Zr2La2GeO9 [C2/m, #12], N(O) center (site 3 of 7), 1 in every 18 substituted by MACE-MPA-0 (machine-learned potential) => energy of substitution 4.62 eV